formula  symmetry  system  method  result
SrCa2CuFe2O7  P4/mmm  transition: Néel  r²SCAN+U linear response  mean-field Néel temperature by linear response 1008 K; Curie-Weiss temperature by linear response -1029 K; magnon speed by linear response 43.2 km/s
Ac2Cu2O5  Pbam  -  r²SCAN linear response  mean-field Néel temperature by linear response 425 K